First-principles data

Calculations on BaYCr₂O₈ [C2, #5] with r2SCAN+U yield a volume of 17 Å³ per atom. With r2SCAN with spin–orbit coupling, we obtain for Cr₃Pt [Pm3̄n, #223] an orbital moments (spins along [1 −1 −1], Cr) of 0.004 μB and an orbital moments (spins along [110], Cr) of 0.003 μB. Calculations on MgCu₂ Laves phase with optB86b-vdW yield a bulk modulus of 96 GPa. Experiment gives it a bulk modulus of 88.8 GPa (single crystal, 200 K, adiabatic, from single-crystal elastic constants). With HSE06, we obtain for holes in Y2WO6 [P212121] (remark: The holes are so heavy that they may hop rather than move in bands, which the calculation assumes) a Seebeck coefficient at 300 K (doping 1e+18 per cm³) of 690 μV/K, a Seebeck coefficient at 300 K (doping 1e+19 per cm³) of 491 μV/K, a Seebeck coefficient at 300 K (doping 1e+20 per cm³) of 294 μV/K and a Seebeck coefficient at 300 K (doping 1e+21 per cm³) of 112 μV/K. Calculations on C40H24F4N2O8Rh2 [P-1] with r2SCAN+rVV10 shifted to the HSE06 gap yield a direct absorption at 589 nm of 17 per μm. Calculations on Pd₈PtGe₂ [C2/m, #12] with r2SCAN yield a field gradient Vzz (Pt) of -3.29 ×10²¹ V/m² and a field gradient's asymmetry (Pt) of 0.38. Calculations on a neutral Se vacancy in (VO)2(SeO3)3 [P21/c] (site 4e at 0.3 0.14 0.46, Se-rich) with r2SCAN yield a unrelaxed formation energy of 8.39 eV and a change of net moment of 2 μB. With r2SCAN+rVV10 with HSE06 band edges, we obtain for cubic CsPbCl₃ (100) on a cubic ZnTe (110) substrate (remark: this method missed its lab check) a conduction offset (film less substrate) of -1.11 eV. With r2SCAN, we obtain for the 193Ir nuclear gamma resonance (NGR) spectrum of Mg₃Ir₂PdIn₃ [P6̄2m, #189] a quadrupole splitting (Ir) of 0.52 mm/s, a field gradient Vzz (Ir) of 3.36 ×10²¹ V/m² and a field gradient's asymmetry (Ir) of 0.00. Calculations on Cu2(PO4)(OH) [P21/c] (at 300 K) with r2SCAN yield a lattice thermal conductivity (a) of 1.3 W/(m K) and a lattice thermal conductivity (b) of 0.95 W/(m K). Calculations on C2/m Al2O3(100) on Pbca PdSe2(001) with r2SCAN+rVV10 with HSE06 band edges yield a conduction offset (film less substrate) of 3.41 eV. Calculations on La₂PdCu₄Ga₃ [P4̄m2, #115] with r2SCAN yield a universal anisotropy index of 0.89. With r2SCAN with spin–orbit coupling, we obtain for TaCoNiRh [Pmmm] an orbital moments (spins along c, Ta) of -0.010 μB, an orbital moments (spins along c, Ni) of 0.011 μB and an orbital moments (spins along a, Ta) of -0.008 μB. Calculations on positive charge carriers (holes) in Ca₂Pd₃O₈ [R3̄m, #166] with HSE06 with spin–orbit coupling (remark: The holes are so heavy that they may hop rather than move in bands, which the calculation assumes) yield a highest power factor over relaxation time (300 K) of 14 ×10¹⁰ W/(m K² s), a highest power factor over relaxation time (600 K) of 15 ×10¹⁰ W/(m K² s) and a highest power factor over relaxation time (900 K) of 18 ×10¹⁰ W/(m K² s). Calculations on SrLaMgNbO₆ [I4̄, #82] with GW (G0W0 from r2SCAN) yield a calculated least direct gap of 5.61 eV, a calculated band gap with spin-orbit coupling of 5.58 eV and a calculated least direct gap with spin-orbit coupling of 5.62 eV. Calculations on MnAsS [Pmn2₁, #31] with r2SCAN yield a Curie Weiss temperature of 374 K. Calculations on Zr₂TiNiIr₂Al₃ [Amm2, #38] with r2SCAN yield a field gradient Vzz (Ir) of 42.0 ×10²¹ V/m², a field gradient's asymmetry (Ir) of 0.20, a quadrupole coupling size (Ir) of 829 MHz and a highest NQR line (Ir) of 417 MHz. With HSE06, we obtain for Cu<sub>Ga</sub> in In–Ga–Zn–O glass (14.3 at.% In, 14.3 at.% Ga, 14.3 at.% Zn and 57.1 at.% O) (remark: this method failed its lab check; a learned potential made the glass; often metastable) a standard deviation over sites of the transition level above valence band (-1/-2) of 0.23 eV. Calculations on the 193Ir nuclear gamma resonance (NGR) spectrum of AgIrAsO₆ [P3̄1c, #163] with r2SCAN yield a quadrupole splitting (Ir) of 0.90 mm/s, a field gradient Vzz (Ir) of 5.54 ×10²¹ V/m² and a field gradient's asymmetry (Ir) of 0.59. Calculations on PdAuF₄ [C2/c, #15] with r2SCAN yield a field gradient Vzz (Au) of 16.6 ×10²¹ V/m², a field gradient's asymmetry (Au) of 0.35, a quadrupole coupling size (Au) of 219 MHz and a highest NQR line (Au) of 112 MHz. Calculations on Ba2MgSnS5 [Cmc21] with r2SCAN+rVV10 yield a rms displacement along one axis at 0 K (Ba) of 0.040 Å, a rms displacement along one axis at 0 K (Mg) of 0.063 Å, a rms displacement along one axis at 0 K (Sn) of 0.040 Å and a rms displacement along one axis at 0 K (S) of 0.057 Å. With r2SCAN+rVV10, we obtain for the cubic Cu₃NbSe₄ (100)/cubic Ge (100) interface a work of separation of 0.55 J/m² and an interface dipole of 0.68 eV. Calculations on ScFe₂NiC [P4/mmm, #123] with r2SCAN with spin–orbit coupling yield an orbital moments (spins along c, Fe) of 0.033 μB. Calculations on Rb4U3S10 [Cmmm] with r2SCAN+rVV10 yield a mean Bader basin volume (Rb) of 28.3 Å³, a mean Bader basin volume (U) of 17.9 Å³ and a mean Bader basin volume (S) of 32.4 Å³.